First-principles data

Cs2Pu3O8(TeO3)2 (P-1) by r2SCAN+U => Cs 5p orbital occupancy per atom 5.9, normalized first moment of the occupied Cs 5p projected density of states about the VBM -6.75 eV, Pu 6d orbital occupancy per atom 1.6, normalized first moment of the occupied Pu 6d projected density of states about the VBM -3.74 eV, Pu 5f orbital occupancy per atom 4.8, normalized first moment of the occupied Pu 5f projected density of states about the VBM -2.12 eV